## Ba4Hg (I4/m)
DFT (r2SCAN) results
lowest optical-branch frequency at the BZ center (negative for an imaginary mode): 38.32 cm-1

## NbBS (R-3m)
rVV10 results
lowest optical-branch frequency at the BZ center (negative for an imaginary mode): 131.8 cm-1